P21/c-phase Hf0.5Zr0.5O2 with 6.25% of the cation sites taken by Y and 3.12% of the anion sites taken by F, zero stress, one Hf15Zr15Y2O62F2 special quasirandom structure (SQS) by r²SCAN+rVV10 → mean Bader charge of Y 2.25 e, mean Bader charge of Hf 2.72 e, mean Bader charge of Zr 2.68 e, mean Bader charge of O -1.36 e, mean Bader charge of F -0.81 e
HCl/α-Al2O3(0001) adsorption system (15.3 molecules nm⁻², initially clean surface), simulation cell with a 1.37 nm² cross-section parallel to the surface by r²SCAN+rVV10 (remark: a rebuilt layer, which a real surface needn't reach) → mean Bader charge before the modification (surface O bonded to 1 H of the added atoms) -1.72 e, mean Bader charge after the modification (surface O bonded to 1 H of the added atoms) -1.52 e, mean length of the intact back bonds to Al before the modification (surface O bonded to 1 H of the added atoms) 1.871 Å, mean length of the intact back bonds to Al after the modification (surface O bonded to 1 H of the added atoms) 1.907 Å
hydrogen-terminated silicon (100)-(2×1) with one hydrogen atom at each end of every dimer, band of the antisymmetric C-H stretch of CH3 bonded to N (the lower in wavenumber of 2 such; 5 modes per cell) at the reacting site after the step Si-H* + Hf(NEtMe)4 → Si-Hf(NEtMe)3* + HNEtMe, cell covering 1.2 square nanometres by PBEsol (remark: the product may have lower forms) → harmonic wavenumber (intensity-weighted mean) 2922 cm-1
the gas-phase protolysis Ir(MeCp)(chd) + CH3OH → Ir(CH3O)(chd) + MeCpH, MeCpH: 1-methylcyclopentadiene, chd: 1,3-cyclohexadiene by PW6B95-D3(BJ)//ωB97X-D3(BJ) (remark: the same calculation in ωB97M-V missed its lab check on activation energies; the saddle lies below the separated products) → activation enthalpy at 298 K (from separated reactants, singlet path) 147.3 kJ/mol
bare Ru(0001) surface relative to amorphous TiO2 with 4.1 OH nm⁻², initial uptake of TiCl4 with no inhibitor, gas-phase precursor at a pressure of 10 Pa by transition-state theory on r²SCAN+rVV10 (no better than guessing on published processes) (remark: this method missed its lab check on sticking probabilities; first steps on ideal surfaces, not a film's selectivity; one patch of a glass that a learned potential made; this approach missed its lab check on selectivity; uptake on Ru(0001) may be too high; uptake on TiO2 may be too high) → log10 of the uptake rate on Ru(0001) over that on TiO2 (150 °C) 0.0, log10 of the uptake rate on Ru(0001) over that on TiO2 (250 °C) 0.0, log10 of the uptake rate on Ru(0001) over that on TiO2 (350 °C) 0.0
diamond-cubic Ge in Fd-3m, S migration by the interstitial mechanism, path: the lowest for long-range travel, charge 0 by HSE06 → migration barrier 1.45 eV
self-trapped holes (a peroxide at charge +2) in amorphous In-Zn oxide (In:Zn = 1:1), Fermi level at the conduction band minimum, against the perfect film by HISS (remark: a learned potential made the glass; not checked against measurements, and a related check on crystals missed) → standard deviation over sites at the top of the valence band of the formation energy (charge +2) 0.63 eV
a single Pd adatom on α-cristobalite SiO2(101) with 4.9 single silanols per nm², unreacted with the surface by r²SCAN+rVV10 (remark: this method missed its lab check) → binding energy against the free atom (positive if bound) 1.46 eV
amorphous In-Ga-Zn oxide (In:Ga:Zn = 4:1:1), O atom (bonded to 1 In, 1 Ga and 2 Zn; 3.59 Å from the defect) at interstitial H (charge -1; as H on metal; nearest metals In at 1.8 Å, In at 2.5 Å, In at 2.9 Å, Zn at 3.3 Å and Zn at 3.5 Å) by LAK on r²SCAN geometries (remark: such values missed their lab check; a learned potential made the glass; usually not the lowest form at this charge; includes a lasting rearrangement of the glass) → quadrupole coupling C_Q of ¹⁷O 2.90 MHz
monoclinic hafnium dioxide in P21/c, monoclinic, Fe hopping between interstitial positions, path: the lowest for long-range travel, charge +3 by r2SCAN (remark: a change of spin could lower the barrier; a rival form or path lies close; the supercell may bias an open shell's anisotropy; not checked against measurements) → lowest principal value of the saddle's elastic dipole less the ground state's orientation average (positive if it expands the crystal) 1.1 eV, middle principal value of the saddle's elastic dipole less the ground state's orientation average (positive if it expands the crystal) 8.3 eV, highest principal value of the saddle's elastic dipole less the ground state's orientation average (positive if it expands the crystal) 19.7 eV
disordered RuO2 layer on Ru(0001), with 3.8 OH per nm² (a model of ruthenium's native oxide), reaction Ru(tmm)(CO)3 → Ru(tmm)(CO)2* + CO* (and then CO leaves to the gas; Ru(tmm)(CO)3 = tricarbonyl(trimethylenemethane)ruthenium), 1.57 nm² cell, gas at 10 Pa by transition-state theory on rev-vdW-DF2//r²SCAN+rVV10 (remark: this method missed its lab check on sticking probabilities; includes a change of the surface's moments; its electronic state is in doubt; one patch of a glass that a learned potential made; the adsorbed molecule has a nearly broken bond) → log10 of the rate constant of the reaction from the adsorbed state in s⁻¹ (250 °C) 3.5
bare Ru(0001), reaction TiCl4 → TiCl3* + Cl* (dissociative adsorption), 1.01 nm² cell by r²SCAN+rVV10 (remark: other bonds change too; the saddle covers only a later part of the step) → Bader charge of the reacting Ru atom at the transition state -0.06 e, Bader charge of the reacting Ti atom at the transition state 1.58 e, Bader charge of the reacting Cl atom at the transition state -0.50 e
NiSi(010) (clean surface, Pnma indexing, b = shortest axis), surface Ni atom (bonded to 4 Si, and to Cl of the adsorbate; 0.2 Å above the adsorbate-free surface's top heavy atom; one of 2 alike) beside reacted MoOCl4 (split into Cl3MoO (on Ni and Si) and Cl (on Si)), adsorbate coverage of 0.89 per nm² by r²SCAN on r²SCAN+rVV10 geometries (remark: the thin slab distorts; the surface is metastable, as it has a lower form; other products may be lower) → Bader charge of Ni (ground state) -0.29 e, Bader charge of Ni (with the core hole, counting its charge) 0.06 e
a-In–Ga–Zn–O with cation ratio In:Ga:Zn = 1:3:2, H atom (neighbours Zn at 1.64 Å (which has 3 O), Zn at 1.71 Å (2 O); nearest O at 2.62 and 2.63 Å) at an O vacancy holding one H (charge -1; as H on metal; the missing O was bonded to 1 In, 1 Ga and 1 Zn; nearest metals Zn at 1.5 Å, Ga at 1.6 Å, In at 2.4 Å, Ga at 3.1 Å and Zn at 3.3 Å) by LAK on r²SCAN geometries (remark: such values missed their lab check, which had only other elements; a learned potential made the glass; the structure isn't a minimum in HSE06; metals trap two of the electrons, and in HSE06 such forms are almost never as stable as charge +1) → quadrupole coupling C_Q of ²H 0.090 MHz, field-gradient asymmetry η 0.07
*AlH(CH3)Cl → *AlH(CH3) + *Cl on the Al/Ni-terminated NiAl(110) facet by RPBE//rev-vdW-DF2 (remark: this method puts whole depositions too far uphill) → reaction energy (each species adsorbed separately) 0.50 eV
Ge–O bond cleavage in GeF3-OSiH3 (a cluster model of SiGe oxide) by aqueous OH⁻, explicit solvation by 3 further H2O, 1 mol dm⁻³ etchant, by an associative mechanism by PBE0-D3(BJ)/SMD//B3LYP-D4 (remark: this method missed its lab check) → Gibbs energy of the reactant complex relative to the separated reactants (25 °C) 40.5 kJ/mol, Gibbs energy of the first intermediate relative to the separated reactants (adduct, 25 °C) -110.8 kJ/mol, Gibbs energy of the second transition state relative to the separated reactants (Ge-O forms, 25 °C) -93.5 kJ/mol, Gibbs energy of the second intermediate relative to the separated reactants (adduct, 25 °C) -108.5 kJ/mol, Gibbs energy of the third transition state relative to the separated reactants (2 H transfers, 25 °C) -81.7 kJ/mol, Gibbs energy of the third intermediate relative to the separated reactants (adduct, 25 °C) -91.2 kJ/mol